First-principles data

r²SCAN+U predicts that KSrMoF6 (No. 163) has a mean Bader basin volume (K) of 20.3 Å³, a mean Bader basin volume (Sr) of 18.3 Å³, a mean Bader basin volume (Mo) of 13.3 Å³ and a mean Bader basin volume (F) of 17.9 Å³.
r²SCAN predicts that Ag2Au3Ge (No. 65) has a mean Bader basin volume (Ag) of 16.1 Å³, a mean Bader basin volume (Au) of 19.7 Å³ and a mean Bader basin volume (Ge) of 14.6 Å³.
r²SCAN gives Ti5Sn2As2 (Cmce) a mean Bader basin volume (Ti) of 11.7 Å³, a mean Bader basin volume (Sn) of 30.3 Å³ and a mean Bader basin volume (As) of 22.1 Å³.
r²SCAN+rVV10 predicts that Tl3AcPu2Se6 (C2/m) has a mean Bader basin volume (Tl) of 32.0 Å³, a mean Bader basin volume (Ac) of 25.6 Å³, a mean Bader basin volume (Pu) of 22.0 Å³ and a mean Bader basin volume (Se) of 34.8 Å³.
r²SCAN gives Rb2Sr2TeO6 (No. 12) a mean Bader basin volume (Rb) of 26.5 Å³, a mean Bader basin volume (Sr) of 17.6 Å³, a mean Bader basin volume (Te) of 8.9 Å³ and a mean Bader basin volume (O) of 17.1 Å³.
r²SCAN+rVV10 predicts that RaHCl (No. 129) has a mean Bader basin volume (Ra) of 30.1 Å³, a mean Bader basin volume (H) of 12.4 Å³ and a mean Bader basin volume (Cl) of 32.5 Å³.
r²SCAN gives Zr8Co3Zn (No. 21) a mean Bader basin volume (Zr) of 18.5 Å³, a mean Bader basin volume (Co) of 19.4 Å³ and a mean Bader basin volume (Zn) of 19.8 Å³.
r²SCAN gives SrCa3Pb2 (No. 26) a mean Bader basin volume (Sr) of 23.7 Å³, a mean Bader basin volume (Ca) of 17.6 Å³ and a mean Bader basin volume (Pb) of 64.6 Å³.
r²SCAN predicts that MgZn7O8 (No. 8) has a mean Bader basin volume (Mg) of 5.0 Å³, a mean Bader basin volume (Zn) of 10.6 Å³ and a mean Bader basin volume (O) of 13.7 Å³.
r²SCAN gives RbPbNpO6 (No. 74) a mean Bader basin volume (Rb) of 31.7 Å³, a mean Bader basin volume (Pb) of 14.2 Å³, a mean Bader basin volume (Np) of 13.2 Å³ and a mean Bader basin volume (O) of 17.0 Å³.
r²SCAN+rVV10 gives CsK2Sn2Br7 (No. 44) a mean Bader basin volume (Cs) of 43.6 Å³, a mean Bader basin volume (K) of 20.5 Å³, a mean Bader basin volume (Sn) of 26.0 Å³ and a mean Bader basin volume (Br) of 42.9 Å³.
r²SCAN gives K6Ti2O7 (No. 14) a mean Bader basin volume (K) of 20.8 Å³, a mean Bader basin volume (Ti) of 8.4 Å³ and a mean Bader basin volume (O) of 20.0 Å³.
r²SCAN gives RbP4N7 (No. 62) a mean Bader basin volume (Rb) of 23.0 Å³, a mean Bader basin volume (P) of 3.4 Å³ and a mean Bader basin volume (N) of 15.3 Å³.
r²SCAN predicts that Sc9MgIn2 (No. 123) has a mean Bader basin volume (Sc) of 19.3 Å³, a mean Bader basin volume (Mg) of 25.2 Å³ and a mean Bader basin volume (In) of 40.7 Å³.
r²SCAN predicts that VRuIr2 (No. 40) has a mean Bader basin volume (V) of 8.6 Å³, a mean Bader basin volume (Ru) of 14.1 Å³ and a mean Bader basin volume (Ir) of 16.0 Å³.
r²SCAN predicts that Ca2FeSn2 (C2/m) has a mean Bader basin volume (Ca) of 15.5 Å³, a mean Bader basin volume (Fe) of 20.7 Å³ and a mean Bader basin volume (Sn) of 39.0 Å³.
r²SCAN+rVV10 predicts that LiBaAuSe2 (No. 67) has a mean Bader basin volume (Li) of 3.9 Å³, a mean Bader basin volume (Ba) of 27.1 Å³, a mean Bader basin volume (Au) of 26.4 Å³ and a mean Bader basin volume (Se) of 33.3 Å³.
r²SCAN gives Cu6Zn3As4S12 (No. 1) a mean Bader basin volume (Cu) of 13.7 Å³, a mean Bader basin volume (Zn) of 13.0 Å³, a mean Bader basin volume (As) of 19.7 Å³ and a mean Bader basin volume (S) of 23.2 Å³.
r²SCAN+rVV10 predicts that C12H6N4O2S2 (No. 14) has a mean Bader basin volume (C) of 9.6 Å³, a mean Bader basin volume (H) of 5.8 Å³, a mean Bader basin volume (O) of 14.4 Å³, a mean Bader basin volume (N) of 15.4 Å³ and a mean Bader basin volume (S) of 24.1 Å³.
r²SCAN+rVV10 predicts that YTe (yttrium monotelluride) (No. 194) has a mean Bader basin volume (Y) of 17.3 Å³ and a mean Bader basin volume (Te) of 40.8 Å³.
r²SCAN gives Cu9Ga2Al (No. 123) a mean Bader basin volume (Cu) of 12.5 Å³, a mean Bader basin volume (Ga) of 12.8 Å³ and a mean Bader basin volume (Al) of 7.2 Å³.
r²SCAN predicts that MgZn2(AsO4)2 (No. 14) has a mean Bader basin volume (Mg) of 4.8 Å³, a mean Bader basin volume (Zn) of 10.5 Å³, a mean Bader basin volume (As) of 7.7 Å³ and a mean Bader basin volume (O) of 15.8 Å³.
r²SCAN gives Ba2MgMoO6 (Fm-3m) a mean Bader basin volume (Ba) of 21.0 Å³, a mean Bader basin volume (Mg) of 4.7 Å³, a mean Bader basin volume (Mo) of 8.3 Å³ and a mean Bader basin volume (O) of 13.0 Å³.
r²SCAN gives LaRhAsO (No. 129) a mean Bader basin volume (La) of 19.5 Å³, a mean Bader basin volume (Rh) of 18.4 Å³, a mean Bader basin volume (As) of 21.7 Å³ and a mean Bader basin volume (O) of 13.4 Å³.